First-principles data

VWN2 (Imm2), neutral tungsten vacancy, 32-atom cell, from the pure elements | r²SCAN | E_f: -0.2 eV
K2MgZnF6 (Fm-3m), neutral potassium vacancy, 30-atom cell, from the pure elements | revPBE+D3 (remark: doubtful: it includes the strain energy of another functional's geometry) | E_f: 7.7 eV
TaWO4 (Cmmm), neutral oxygen vacancy (next to 1 Ta and 2 W), 24-atom cell, from the pure elements | GGA-PBEsol | E_f: 4.9 eV
diplatinum silicide (P31m), neutral platinum-on-silicon antisite (site 2 of 2), 27-atom cell, Si-rich | SCAN (remark: doubtful: it includes the strain energy of another functional's geometry) | E_f: 4.7 eV
C3Si (P-4m2), neutral C vacancy (next to 2 C and 2 Si), under +1% of biaxial strain in the (001) plane, 32-atom cell, Si-rich | GGA-PBEsol | E_f: 1.7 eV
GeSc2Se2Te2 (R3m), neutral tellurium vacancy (next to 3 Ge), 28-atom cell, from the pure elements | PET-MAD-S 1.6 (machine-learned potential) (remark: doubtful: it includes the strain energy of another functional's geometry) | E_f: 2.2 eV
Ba2Pd7Hg3O14 (C2/m), neutral oxygen vacancy (site 5 of 5), 26-atom cell, from the pure elements | r²SCAN | E_f: 1.9 eV
NaLiTaNbO6 (C2), neutral O vacancy (site 3 of 3), 30-atom cell, from the pure elements | SevenNet-l3i5 (machine-learned potential) | E_f: 5.5 eV